Calculated properties

* vacancy-ordered double perovskite Cs2PtBr6 (Fm-3m): r²SCAN+rVV10 gap slope with pressure -136 meV/GPa, theoretical gap slope with log volume 2.12 eV, theoretical least direct gap slope with log volume 2.05 eV, hydrostatic bulk modulus 15.6 GPa
* PdP3O9 (Cc): r2SCAN gap slope with pressure 22.6 meV/GPa, theoretical gap slope with log volume -1.46 eV, theoretical least direct gap slope with log volume -2.11 eV, log moment slope with log volume -0.03, hydrostatic bulk modulus 64.9 GPa
* KLaP4O12 (P2_1, no. 4): r2SCAN gap slope with pressure 127 meV/GPa, theoretical gap slope with log volume -5.43 eV, theoretical least direct gap slope with log volume -5.34 eV, hydrostatic bulk modulus 42.9 GPa
* C16H20Br4CdN6O8 (P-1): r²SCAN+rVV10 gap slope with pressure 27.2 meV/GPa, theoretical gap slope with log volume -0.44 eV, theoretical least direct gap slope with log volume -0.44 eV, hydrostatic bulk modulus 16.0 GPa
* CuNi2AsO6 (R3, no. 146): r²SCAN+U gap slope with pressure 3.0 meV/GPa, theoretical gap slope with log volume -0.58 eV, theoretical least direct gap slope with log volume -0.58 eV, log moment slope with log volume 0.14, hydrostatic bulk modulus 196 GPa
* KNa(O2)3 (P-1): r2SCAN gap slope with pressure -36.2 meV/GPa, theoretical gap slope with log volume 0.77 eV, theoretical least direct gap slope with log volume 0.47 eV, log moment slope with log volume 0.13, hydrostatic bulk modulus 21.2 GPa
* Ag2MnSiS4 (I-42m, no. 121): r2SCAN gap slope with pressure 29.4 meV/GPa, theoretical gap slope with log volume -1.90 eV, theoretical least direct gap slope with log volume -1.31 eV, log moment slope with log volume 0.07, hydrostatic bulk modulus 64.6 GPa
* GaCrO3 (C2/c, no. 15): r²SCAN+U gap slope with pressure 17.0 meV/GPa, theoretical gap slope with log volume -3.26 eV, theoretical least direct gap slope with log volume -3.73 eV, log moment slope with log volume 0.18, hydrostatic bulk modulus 192 GPa
* CaAu2F12 (P-4m2, no. 115): r²SCAN+rVV10 gap slope with pressure -61.9 meV/GPa, theoretical gap slope with log volume 1.11 eV, theoretical least direct gap slope with log volume 1.11 eV, hydrostatic bulk modulus 17.9 GPa
* C8H6Cl2CuN2 (C2/m, no. 12): r²SCAN+rVV10 gap slope with pressure -25.0 meV/GPa, theoretical gap slope with log volume 0.43 eV, theoretical least direct gap slope with log volume 0.26 eV, log moment slope with log volume 0.13, hydrostatic bulk modulus 17.3 GPa
* NaH6TeO6F (R3, no. 146): r²SCAN+rVV10 gap slope with pressure 51.9 meV/GPa, theoretical gap slope with log volume -2.10 eV, theoretical least direct gap slope with log volume -1.86 eV, hydrostatic bulk modulus 40.5 GPa
* Y3AlO6 (R-3): r2SCAN gap slope with pressure 11.3 meV/GPa, theoretical gap slope with log volume -1.84 eV, theoretical least direct gap slope with log volume -1.84 eV, hydrostatic bulk modulus 162 GPa
* CaBi2PdO6 (R3, no. 146): r2SCAN gap slope with pressure 4.6 meV/GPa, theoretical gap slope with log volume -0.43 eV, theoretical least direct gap slope with log volume -1.63 eV, hydrostatic bulk modulus 93.3 GPa
* SrBi4Fe4TiO15 (Cm): r²SCAN+U gap slope with pressure 13.1 meV/GPa, theoretical gap slope with log volume -0.92 eV, log moment slope with log volume 0.07, hydrostatic bulk modulus 70.1 GPa
* CrTiF6 (P-1, no. 2): r²SCAN+U gap slope with pressure 22.7 meV/GPa, theoretical gap slope with log volume -0.60 eV, theoretical least direct gap slope with log volume -0.66 eV, log moment slope with log volume 0.00, hydrostatic bulk modulus 26.5 GPa
* Ba2Sr2Bi2O (I4/mmm, no. 139): r²SCAN+rVV10 gap slope with pressure -50.6 meV/GPa, theoretical gap slope with log volume 2.03 eV, theoretical least direct gap slope with log volume 2.03 eV, hydrostatic bulk modulus 40.1 GPa
* Cu2InGaTe4 (I-4): r²SCAN+rVV10 gap slope with pressure 75.6 meV/GPa, theoretical gap slope with log volume -4.15 eV, theoretical least direct gap slope with log volume -4.15 eV, hydrostatic bulk modulus 54.8 GPa
* CuGeIrS4 (Imma, no. 74): r2SCAN gap slope with pressure 9.2 meV/GPa, theoretical gap slope with log volume -0.99 eV, theoretical least direct gap slope with log volume -1.58 eV, hydrostatic bulk modulus 108 GPa
* Ca3ZnON2 (P4/mmm, no. 123): r2SCAN gap slope with pressure -24.5 meV/GPa, theoretical gap slope with log volume 2.32 eV, theoretical least direct gap slope with log volume -1.68 eV, hydrostatic bulk modulus 94.4 GPa
* TlErP2Se6 (P2_1, no. 4): r²SCAN+rVV10 (remark: 4f levels left out) gap slope with pressure -108 meV/GPa, theoretical gap slope with log volume 3.13 eV, theoretical least direct gap slope with log volume 2.82 eV, hydrostatic bulk modulus 28.9 GPa
* VN2F4 (P2/m): r²SCAN+U+rVV10 gap slope with pressure -38.3 meV/GPa, theoretical gap slope with log volume 0.41 eV, theoretical least direct gap slope with log volume 0.13 eV, log moment slope with log volume 0.02, hydrostatic bulk modulus 10.8 GPa
* YRhZn4 (F-43m, no. 216): r2SCAN gap slope with pressure 13.3 meV/GPa, theoretical gap slope with log volume -1.60 eV, theoretical least direct gap slope with log volume -1.63 eV, hydrostatic bulk modulus 120 GPa
* Ag3CuSe2 (Ibam, no. 72): r2SCAN gap slope with pressure -245 meV/GPa, theoretical gap slope with log volume 7.14 eV, theoretical least direct gap slope with log volume 10.0 eV, hydrostatic bulk modulus 29.1 GPa
* CeMn(AsO4)2 (I-4m2, no. 119): r²SCAN+U gap slope with pressure -22.3 meV/GPa, theoretical gap slope with log volume 2.79 eV, theoretical least direct gap slope with log volume 2.87 eV, log moment slope with log volume 0.04, hydrostatic bulk modulus 125 GPa